Calculated properties

We ran PBEsol on the (11-20) face of francium ruthenium fluoride (FrRuF6) (space group R-3m, no. 166) (4.1-Å-thick slab) and found that its ionization potential is 7.23 eV.
When a neutral Pt-on-Ge antisite defect (Pt_Ge) (8-fold site) in ordered Pt3Ge1.5Si0.5 (space group C2/m, no. 12) (30-atom supercell, referenced to the pure elements) is calculated with optB88-vdW (remark: doubtful: it includes the strain energy of another functional's geometry), the formation energy is 0.29 eV.
We ran PBEsol on the (100) face of titanium vanadium arsenide (TiVAs) (space group P4/nmm, no. 129) (8.9-Å-thick slab) and found that its work function is 4.05 eV.
When SnSeTe (space group Pnma, no. 62) is calculated with HSEsol, the computed band gap is 0.00 eV.
When the (100) face of CoI2O6 (space group P21, no. 4) (10.8-Å-thick slab) is calculated with PBEsol, the surface energy is 0.58 J/m2.
When the (010) face of ordered Hg0.5Zn0.5S (space group Pna21, no. 33) (15.9-Å-thick slab) is calculated with HSE06, the surface energy is 0.28 J/m2.
We ran optB88-vdW on sulfur (space group P3221, no. 154) and found that its computed band gap is 1.79 eV. In experiments on S (native sulfur, Fddd), the band gap is 2.6 eV (approximate).
When the (110) surface of RhPdNiAl (space group F-43m) (8.4 Å film) is calculated with PBEsol, the magnetic moment is 0.22 μB/atom.
When a Nb-for-vanadium substitution (Nb_V) in α-copper(II) orthovanadate (1 in every 4 substituted) is calculated with r2SCAN, the net spin moment of the cell is 6 μB and the largest spin moment on one atom is 0.698 μB.
We ran HSEsol on Cl substituting for O in a sheet of NiO2 (1 in 24) (remark: doubtful: differences from other cells or methods may come from unequal k-meshes, smearings or other settings) and found that its computed widest gap near the Fermi level is 1.378 eV, its computed gap between filled and empty levels is 1.378 eV and its largest spin moment on one atom is 0.792 μB.
When the (001) face of scandium germanide (Sc2Ge) (space group P4/nmm, no. 129) (14.8-Å-thick slab) is calculated with r2SCAN+rVV10, the density of states within about 0.2 eV of the Fermi level is 0.521 states/eV per atom.
When a neutral vacant Ge site (Va_Ge) (site 5 of 9) in ordered Sn0.0625Ge0.5625Si0.375 (space group R3m, no. 160) (48-atom supercell, referenced to the pure elements) is calculated with LDA (remark: doubtful: it includes the strain energy of another functional's geometry), the formation energy is 2.64 eV.
We ran r2SCAN on the Ti-Co-Ni compound Ti4CoNi3 (space group Amm2, no. 38) and found that its mean distance from Ni to its 11 nearest neighbours is 2.608 Å.
When the (001) surface of VNbO4 (space group C2/m) (18.7 Å film) is calculated with PBEsol, the density of states within about 0.2 eV of the Fermi level is 0.569 states/eV per atom, the spin polarisation near the Fermi level is 94.17 % and the largest spin moment on one atom is 1.435 μB.
When Y substituting for Hf in HfZrZn4 (space group F-43m) (1 in 4) is calculated with r2SCAN, the lattice constant a is 7.354 Å, the mean distance from the doped site to its 16 nearest neighbours is 3.120 Å and the change in volume per atom is 1.709 %.
When a neutral vacant W site (Va_W) (next to 4 Mo and 4 Ta) in Ta-W-Mo compound TaW4Mo3 (space group Pmmm, no. 47) (32-atom supercell, referenced to the pure elements) is calculated with PBEsol, the formation energy is 3.39 eV.
We ran SCAN on In2TeS4 (space group I4/m) (remark: doubtful: it includes the strain energy of another functional's geometry) and found that its formation energy is -0.50 eV/atom.
When the (11-20) surface of BaBePH (space group P3m1) (17.9 Å film) is calculated with rVV10+SOC, the surface energy is 0.69 J/m2.
We ran HSE06 on Sb substituting for Zn in MgZnS2 (space group P-4m2) (1 in 8) and found that its computed widest gap near the Fermi level is 1.152 eV, its computed gap between filled and empty levels is 1.130 eV, its net spin moment of the cell is 1 μB and its largest spin moment on one atom is 0.418 μB.
We ran r2SCAN on the Zr-Ti-Fe-Cu compound ZrTi2Fe2Cu (space group I4mm, no. 107) and found that its formation energy is -0.09 eV/atom.
We ran PBEsol on a neutral Sb-on-As antisite defect (Sb_As) (site 2 of 3) in ordered InP0.125As0.375Sb0.5 (space group R3m, no. 160) (48-atom supercell, referenced to the pure elements) and found that its formation energy is 0.24 eV.
We ran rev-vdW-DF2 on a film, in (100) orientation, of Pt-Al compound Pt2Al (thickness ≈ 11 Å) and found that its density of states within about 0.2 eV of the Fermi level is 0.413 states/eV per atom.
We ran N12 on La2Pt3MnSi4 (space group P-4m2) and found that its density of states within about 0.4 eV of the Fermi level is 0.594 states/eV per atom, its spin polarisation near the Fermi level is -1.31 % and its largest spin moment on one atom is 2.784 μB.
When the (101) face of Nb-Pd-Al compound NbPd2Al3 (space group P4/mmm, no. 123) (14.1-Å-thick slab) is calculated with r2SCAN, the surface energy is 1.89 J/m2.